[PBE] TiSe₂O₆ (space group P2₁/c), under biaxial strain of +3% in the (100) plane: calculated band gap = 2.5 eV
[LDA] B2 NiAl (space group Pm-3m), constrained to the RuAl lattice: calculated band gap = 0.0 eV; vs experiment: unstrained NiAl (CsCl structure, Pm-3m): band gap 0 eV (metallic, no gap)